Simulation summary

Within PBEsol, Ge2Se8SiSn [P-4, tetragonal] (-0.5% biaxial strain parallel to (100)) is found to have a cell volume per atom of 27.3 Å³/atom.

Bi2Te3 [C2] was studied in LDA, where its computed lowest direct bandgap equals 0.335 eV. In experiments on Bi2Te3 (R-3m), the smallest direct gap is 0.18 eV.

Within rVV10, C22F14 [P21/c, monoclinic] ((010) biaxial strain, ε∥ = -3%, ε⊥ = 0) is found to have a conduction-band effective mass of 1.66 mₑ.

Within MACE-MPA-0 (machine-learned potential), Hf2O10TiZr2 [R3m, rhombohedral] is found to have a formation energy per atom of -3.42 eV atom⁻¹.

Within r²SCAN, Al3AuCoHf3Pd [P-6, hexagonal] is found to have a formation energy per atom of -0.64 eV atom⁻¹.

Within vdW-DF-C09, TaTe2 [R3m, rhombohedral] (at p = 6 GPa) is found to have a bulk modulus B0 of 79 GPa.

Within PBEsol, Al4Co3Cu [Pmmm, orthorhombic] is found to have a formation energy per atom of -0.51 eV atom⁻¹.

GeNi3Si2Ti3 [P-6, hexagonal] was studied in PBEsol, where its cell volume per atom equals 13.0 Å³/atom.

Mo5TaTiV [I4mm, tetragonal] was studied in r²SCAN+SOC, where its cell volume per atom equals 15.5 Å³/atom.

LiAgIn2Se4 [I-4] (-1% biaxial strain in the (100) plane) was studied in HSE06, where its conduction-band effective mass equals 0.17 mₑ.

Within TPSS, MoN6TaW4 [P3m1, trigonal] is found to have an electronic density of states near the Fermi level (within about 0.4 eV) of 0.675 states/eV per atom.

HfInZr6 [Amm2, orthorhombic] was studied in r²SCAN, where its electronic density of states near the Fermi level (within about 0.4 eV) equals 1.156 states/eV per atom.

Within r²SCAN, Bi2O2Te [I4/mmm, tetragonal] (remark: doubtful: the gap is so narrow that the bands may be crossed or inverted) is found to have a computed lowest direct bandgap of 1.417 eV.

Au2In2Sn [P3m1, trigonal] was studied in LDA, where its electronic density of states near the Fermi level (within about 0.2 eV) equals 0.399 states/eV per atom.

CoMn [Pm-3m, cubic] was studied in r²SCAN, where its cell volume per atom equals 11.5 Å³/atom.

Within HSE06+D3(BJ), Ag2IrI6 [R-3] is found to have a formation energy per atom of -0.51 eV atom⁻¹.